Simulation summary

## reaction Ru(EtCp)2(g) + 3/2 SiH3Cl(g) → RuSi(s) + 2 cyclo[C(CHCH3)CHCHCHCH](g) + 1/2 SiHCl3(g) + 3 H2(g)
ωB97M(2) with measured sublimation enthalpies and rev-vdW-DF2's formation energy of the solid results
remark: the same calculation in ωB97M-V missed its lab check
change in enthalpy on reaction, ΔH, at 298 K: 1.79 eV

## gaseous ZnEt(SH), name: ethyl(sulfanyl)zinc
r2SCAN-D4//ωB97X-D3(BJ) results
remark: not checked against measurements
vertical ionization potential: 9.07 eV
first adiabatic ionization energy: 8.82 eV
adiabatic EA: 0.17 eV
vertical detachment energy of the anion: 1.05 eV

## OH adsorbate on Mo₃Si(110), Si-terminated
RPBE//rev-vdW-DF2 results
remark: the same calculation in rev-vdW-DF2 missed its lab check
formation energy relative to H₂O(g) and H₂(g): -0.53 eV

## fluorinated β-Ga2O3(010), with 11.6 F per nm², reaction Ga(Me2amd)* + 2 F* → Ga vacancy + GaF2(Me2amd)(g) (Me2amd = N,N'-dimethylacetamidinate) at a top Ga atom (originally bonded to 3 F and 2 O), 1.37 nm² cell
rev-vdW-DF2//r2SCAN+rVV10 results
remark: not checked against measurements; the surface is metastable, as it has a lower form
E_des of the etch product: 4.57 eV

## polar o-Hf₀.₅Zr₀.₅O₂ with 3.12% of the cations replaced by Ca and 1.56% of the O sites left vacant as compensation, (111) film, -1% biaxial strain, Zr₁₆Hf₁₅CaO₆₃ SQS cell, homogeneous polarization switching via the tetragonal phase
GGA-PBEsol results
remark: the same calculation in r2SCAN+rVV10 missed its lab check; real films switch at far lower fields
Ec,int from the path's maximum slope, forward direction: 9.8 MV/cm
backward-switching intrinsic Ec, from the steepest gradient of the energy–polarization path: 9.7 MV/cm

## the reaction 1/2 [RhCl3]2(g) + 3 SiH3Cl(g) → RhSi(s) + 2 SiHCl3(g) + 7/2 H2(g)
ωB97M-V with measured sublimation enthalpies and rev-vdW-DF2's formation energy of the solid results
remark: this method missed its lab check
change in enthalpy on reaction, ΔH, at 298 K: -6.94 eV

## Cl loss from adsorbed MoCl₂ to give MoCl* and Cl* on β-Mo₂N(001) with Mo/N termination
RPBE//rev-vdW-DF2 results
remark: this method puts whole depositions too far uphill
ΔE_rxn (species adsorbed separately): 0.18 eV

## gaseous CuCl2, name: copper dichloride
r2SCAN-D4//ωB97X-D3(BJ) results
remark: not checked against measurements; the double hybrid and the other functionals disagree
vertical electron affinity: 3.77 eV
adiabatic EA: 3.77 eV
vertical detachment energy of the anion: 3.91 eV

## alpha-quartz silicon(IV) oxide, pair made of a N-on-O substitution and a Mg-on-Si substitution, charge +2, spin 1/2, about C1 symmetry, nucleus: O with 2 Si at 1.60 to 1.63 Å, 3.7 Å from the atom with the most spin
r2SCAN on HSE06 geometries results
remark: in a test radical the isotropic part was over 25% off the all-electron value
¹⁷O hyperfine coupling (Axx + Ayy + Azz)/3: -2.19 MHz
anisotropic ¹⁷O hyperfine coupling constant b (A∥ = a + 2b): -0.44 MHz

## 4H-carborundum, pair made of interstitial H and a P-on-C substitution, 4H host, defect of charge 0 at the C site having 4 Si atoms 1.89 Å away
r²SCAN results
remark: such values missed their lab check; the frozen core may make Si's shifts 10 to 20% too large
initial-state ΔBE(Si 2p) vs. defect-free crystal (single atom at r = 5.3 Å from defect center): -0.15 eV

## H-covered GaN(0001), strained by −1.5% in its plane, reaction H* + H* → H2(g) (recombinative desorption) at two neighbouring top atoms (Ga-H and Ga-H), 3/4 ML H, 1.02 nm² supercell
rev-vdW-DF2//r2SCAN+rVV10 results
remark: r2SCAN+rVV10 missed its lab check on barriers
activation energy barrier (Ea): 2.44 eV
reverse barrier height with respect to the products in their adsorbed state: 0.37 eV

## a-Al₂O₃ (7.2 OH/nm²), reaction C4H12NOSi* + H2 → C4H13NOSi + H* at a full inhibitor layer of bis(dimethylamino)dimethylsilane (bound by SiMe2(NMe2)2 + H* → SiC4H12N* + C2H7N; 1.8 per nm²), simulation cell cross-section 1.11 nm²
HSE06-D3(BJ)//r2SCAN+rVV10 results
remark: r2SCAN+rVV10 missed its lab check on layers' densities and losses; one patch of a glass that a learned potential made; the slab has a lower form
final-state energy with products adsorbed, relative to reactants at infinite separation: 1.68 eV
reaction energy between isolated reactants and isolated products: 2.31 eV
energy required to desorb the gaseous product: 0.64 eV

## amorphous indium zinc oxide with an atomic In:Zn ratio of 1:2, O atom (bonded to 2 In and 2 Zn; 2.57 Å from the defect) at an O vacancy holding one H (charge +1; as H on metal; the missing O was bonded to 1 In and 2 Zn; nearest metals Zn at 1.9 Å, In at 2.0 Å, Zn at 2.0 Å, In at 3.2 Å and Zn at 3.3 Å)
r²SCAN results
remark: such values missed their lab check; a learned potential made the glass
NQCC C_Q for ¹⁷O: 2.17 MHz
EFG tensor asymmetry: 0.20

## SiO₂ layer on the 4H-SiC(112̄0) surface, C atom (bonded to 4 Si at 1.86 to 1.88 Å; 3.1 Å from the defect's centre; 5.3 Å into the 4H-SiC from the interface) at a C vacancy (charge 0; 3.8 Å into the 4H-SiC from the interface) in a stack
HSE results
remark: one small model of the interface
ground-state IAO charge of C: -1.06 e

## neutral F atom interacting with a neutral Ti atom in vacuum, lowest state identified, atoms colliding head-on, vs. initial relative kinetic energy
scalar-relativistic ωB97M-V results
remark: not checked against measurements
apsis of the collision at 1 eV: 1.300 Å
apsis of the collision at 3 eV: 1.257 Å
apsis of the collision at 10 eV: 1.152 Å
apsis of the collision at 30 eV: 0.984 Å
apsis of the collision at 100 eV: 0.756 Å
apsis of the collision at 300 eV: 0.570 Å

## reaction NH₂OH + Zr(OH)₃(OZr(OH)₃) → Zr(OH)₃(ONH₂) + Zr(OH)₄ in aqueous solution, undissociated solutes at 1 mol L⁻¹ in pure water, no explicit solvent molecules
ωB97M-V/C-PCM//B3LYP-D4 results
remark: checked against only a few measurements
Gibbs free energy change for the reaction at 25 °C: -21.9 kJ mol⁻¹

## a-HfO₂ (6.7 OH/nm²), reaction O-[C3H9Si]* + Hf(NMe2)4 → O-Hf(NMe2)3* + [C3H9Si]NMe2 (Hf(NMe2)4 = tetrakis(dimethylamido)hafnium) at a full inhibitor layer of chlorotrimethylsilane (bound by SiMe3Cl + H* → SiC3H9* + HCl; 2.5 per nm²), less one molecule per cell,, simulation cell cross-section 1.19 nm²
HSE06-D3(BJ)//r2SCAN+rVV10 results
remark: not checked against measurements; one patch of a glass that a learned potential made; other bonds change too
final-state energy with products adsorbed, relative to reactants at infinite separation: -1.45 eV
reaction energy between isolated reactants and isolated products: -0.68 eV

## gaseous AsO2Br⁺, doublet, cation of: bromodioxoarsenic
ωB97X-D3(BJ) results
most positive spin population of an individual oxygen atom from Hirshfeld analysis: 0.91
Hirshfeld atomic spin population of bromine: 0.04

## clean Cu(111), O atom (in O2; bonded to O, and to Cu of the surface) of reacted O3 (split into O2 (on Cu) and O (on Cu)), areal coverage of 1.14 per square nanometer
PBEsol ΔSCF on r2SCAN+rVV10 geometries results
remark: not checked against measurements; other products may be lower
O 1s BE shift vs. O bound to O in O₃(g), with the adsorbate-free surface's work function added: -6.70 eV

## amorphous mixed oxide of indium, gallium and zinc in the atomic proportions 3:1:1, O atom (neighbours In at 2.13 Å (which has 6 O), Ga at 2.13 Å (5 O), In at 2.16 Å (6 O), In at 2.17 Å (6 O)), pristine, quenched model 1, 1 eV broadening, energies calibrated against the measured ZnO peak
r2SCAN with a full core hole results
remark: not checked against measurements; a learned potential made the glass
σ_peak (O K-edge absorption, 1st of 3 peaks): 0.98 Mb
maximum cross-section σ_max of O K-edge absorption peak 2 of 3: 0.83 Mb
O K-edge XANES intensity at the top of peak 3 of 3 (as a cross section): 0.68 Mb

## the gas-phase dissociative ionization e⁻ + Hthd → (CH3)3CCCHC(O)C(CH3)3 + OH⁺ + 2 e⁻, parent molecule: 2,2,6,6-tetramethyl-3,5-heptanedione (enol)
r2SCAN-D4//ωB97X-D3(BJ) results
0 K thermochemical threshold energy: 18.01 eV

## one magnesium atom incorporated on the tungsten sublattice of tetragonal WSi₂ at 1.2 Å below the silicon-terminated (112) face, Mg moves off-site on relaxation
RPBE on rescaled rev-vdW-DF2 geometries results
remark: the same calculation in rev-vdW-DF2 missed its lab check on pure metals
E_sub (Mg replacing W, solid Mg and W as references): 1.79 eV
segregation energy relative to the equivalent site 5.1 Å below the surface (negative if this site is favored): -0.47 eV

## bare W(110) versus amorphous Si3N4 with 4.3 NH2 and 4.3 NH per nm², initial uptake of bis(tert-butylimido)bis(dimethylamido)molybdenum after the inhibitor 3-hexyne (100 Pa; a full layer wherever it stays), precursor at 10 Pa
transition-state theory on rev-vdW-DF2//r2SCAN+rVV10 (no better than guessing on published processes) results
remark: this method missed its lab check on sticking probabilities; first steps on ideal surfaces, not a film's selectivity; one patch of a glass that a learned potential made; the limits are for a further step that takes 1 s or no time; the slab has a lower form; this approach missed its lab check on selectivity; uptake on W(110) is rough
lower bound on the uptake rate on W(110) relative to that on Si₃N₄ at 150 °C, as log10: -46.8
lower bound on the uptake rate on W(110) relative to that on Si₃N₄ at 250 °C, as log10: -40.7
lower bound on the uptake rate on W(110) relative to that on Si₃N₄ at 350 °C, as log10: -36.5
upper limit of the common logarithm of the uptake rate on W(110) divided by that on Si₃N₄, 150 °C: -43.5
upper limit of the common logarithm of the uptake rate on W(110) divided by that on Si₃N₄, 250 °C: -35.5
upper limit of the common logarithm of the uptake rate on W(110) divided by that on Si₃N₄, 350 °C: -30.0

## gaseous In(AsH3), name: (arsine)indium
ωB97M-V//ωB97X-D3(BJ) results
remark: not checked against measurements
vertical ionization potential: 5.29 eV
first adiabatic ionization energy: 5.20 eV
vertical electron affinity: 0.26 eV
adiabatic EA: 0.36 eV
vertical detachment energy of the anion: 0.36 eV

## acid dissociation [Ce(HSO₄)(H₂O)₇]²⁺ ⇌ [Ce(SO₄)(H₂O)₇]⁺ + H⁺ in water, ligand, in any protonation state: sulfate
r2SCAN-D4/SMD//B3LYP-D4 with 12 explicit outer waters results
remark: the same calculation in ωB97M-V/SMD missed its lab check; the method's mean absolute error on like measurements is 2.6 log units; Ce's f orbital was held fixed, which can move it by several kJ/mol
ionisation constant pKa at 25 °C: -2.8

## tetragonal P4mm PbTiO₃(001) slab between two Ru-terminated RuAl(001) contacts held at the same potential, tFE = 17 cation layers, TiO₂-terminated, RuAl (CsCl type) strained to the FE lattice, sharp interfaces, single domain
r2SCAN+rVV10 results
remark: not checked against measurements; the electrode is strained by up to 8.0%
mid-film strain along the film normal, referenced to bulk with identical in-plane lattice constants: -1.6 %

## SiO₂/Si₀.₇₅Ge₀.₂₅(110) strained to Si, Si atom (bonded to 1 O at 1.88 Å and 3 Si at 2.33 to 2.37 Å; 2.5 Å from the defect's centre; 0.7 Å into the Si0.75Ge0.25 from the interface) at interstitial H (charge +1; 1.3 Å into the amorphous SiO2 from the interface) in a stack
PBEsol ΔSCF on HSE06 geometries results
remark: atoms' shifts narrowly missed their lab check; one small model of the interface; the frozen core made Si's shifts 12% too large in test molecules
Si 2p core-level shift relative to the same atom in the defect-free structure: 0.57 eV
Si 2p chemical shift due to initial-state effects, relative to the same atom in the defect-free system: 0.89 eV
ΔEB^final(Si 2p), screening term only, vs. the same atom without the defect: -0.32 eV

## polar o-HfO₂ with 6.25% of the cations replaced by Al and 1.56% of the O sites left vacant as compensation, (001) film with εxx = εyy = +2% in the film plane, one Hf₃₀Al₂O₆₃ SQS supercell, homogeneous reversal via space group Pbcm, O atoms traversing the cation planes
DFT-LDA results
remark: not checked against measurements
polarization switching barrier: 161.5 meV per formula unit
energy difference between the reversed and initial states at fixed dopant positions: 11.8 meV per formula unit
Ps = ΔP/2 along the c axis: 72.9 μC cm⁻²

## one N atom replacing one O atom in amorphous In-Ga-Zn oxide (In:Ga:Zn atomic ratio 4:1:1), O site, originally CN = 3 with r(O–Ga) = 1.85, 1.87 Å and r(O–In) = 2.13 Å
DD-PBE0 results
remark: a learned potential made the glass; not checked against measurements, and a related check on crystals missed; one site in one model
energy of reaction of ½N₂ with the oxygen vacancy of charge 0 to give a filled site of charge -1 (Fermi level at the bottom of the conduction band, negative if energetically favourable): 0.28 eV
energy of reaction of ½N₂ with the oxygen vacancy of charge +2 to give a filled site of charge -1 (Fermi level at the bottom of the conduction band, negative if energetically favourable): 0.35 eV

## MoCl₃(ads) → MoCl₂(ads) + Cl(ads) on tetragonal MoSi₂(110) (Mo/Si termination)
rev-vdW-DF2 results
remark: this method puts whole depositions too far uphill
ΔE_rxn (species adsorbed separately): -0.01 eV

## Cu2O(100) with 5.6 bridging OH per nm² (a model of copper's native oxide), reaction [C2H5O]* + Ru(tmm)(CO)3 → [C2H5O]Ru(tmm)(CO)2* + CO (Ru(tmm)(CO)3 = tricarbonyl(trimethylenemethane)ruthenium) at a full inhibitor layer of ethanol (bound by EtOH + OH* → C2H5O* + H2O; 5.6 per nm²), 1.43 nm² cell
r2SCAN+rVV10 results
remark: not checked against measurements; from a constrained structure, not a true saddle
apparent barrier (transition state vs. separated reactants): 3.44 eV
transition-state energy relative to the adsorbed state: 3.84 eV

## H-terminated Si(110) (apart from the reaction site), band of the Si-H stretch of SiH2 bonded to two Si (2 modes per cell) at the reacting site before the step Si2H5* → SiH* + SiH4(g) (at two bonded surface atoms (Si-Si2H5 and Si-H)), supercell cross-section 1.3 nm²
rev-vdW-DF2 results
remark: not checked against measurements
IIR per cell (E ⊥ surface): 1.0 km/mol